We ran DD-RSH-CAM with spin-orbit coupling on Zn5In4Ga4S17 in I-4 and found that its computed bandgap energy is 3.4 eV. We ran DFT (r2SCAN) on Ti4MoN4 in I4/m and found that its net magnetization is 0.0 μ_B/atom. We ran DFT (r2SCAN) on the (100) TaVO₅ surface in Pnma, #62 and found that its E_ads(H) on an anion is -0.08 eV. When La₄O₅Te in P3̄m1, #164 is calculated with DFT (r2SCAN), the formation energy from the elements is -3.4 eV per atom. When Ni₅As₅Te₃ in C2/m, #12 is calculated with DFT (r2SCAN), the volume per atom is 20 A^3/atom. We ran r2SCAN+rVV10 on the (011̄5) Y₂Mg₂NiCuBi₄ surface in R3m, #160 (NSP calculation) and found that its E_surf is 0.9 J m⁻². We ran hybrid DFT (HSE06) on In₇Ga₅O₁₈ in Cm, #8 and found that its computed E_g^dir is 3.22 eV and its computed electronic band gap E_g with SOC included is 3.20 eV. We ran r2SCAN+rVV10 on NdHTe in P4/nmm, #129 and found that its compression modulus is 66 GPa. When Nb₂₂Se₅S₆ in C2/m, #12 is calculated with DFT (r2SCAN), the rigidity modulus is 55 GPa and the modulus of elasticity in tension is 139 GPa. We ran r2SCAN+rVV10 on PbBi30TcSe40S8 in P1 and found that its computed bandgap energy is 0.5 eV. We ran hybrid DFT (HSE06) on Li₁₅MnPO₇ in P1, #1 and found that its computed E_g^dir is 2.96 eV. We ran r2SCAN+rVV10 on the (102̄) Cs₆Pb₅InBr₁₈ surface in P1, #1 (remark: perhaps lowered by a distortion) and found that its E_surf is 0.3 J m⁻².